Simulation summary

TaZrBa2O6 (space group No. 225)
functional: MACE-MPA-0 (machine-learned potential)
volume: 14.8 Å³/atom

Al6Pd5 (space group No. 12)
functional: PET-MAD-S 1.6 (machine-learned potential)
volume: 15.0 Å³/atom